formula  space group  case  theory  remark  isotropic ¹²⁵Te hyperfine coupling a [MHz]  axial ¹²⁵Te hyperfine coupling b (A∥ = a + 2b) [MHz]
diamond cubic Si  Fd-3m  Te on Si's site, charge +1, spin 1/2, about Td symmetry, nucleus: Te with 4 Si at 2.64 to 2.65 Å, part of the defect, 2.64 Å from the atom with the most spin  DD-PBE0 on HSE06 geometries  probably depends on the cell's size; sensitive to the k-mesh; the isotropic part lacks core polarization  -3373  0.00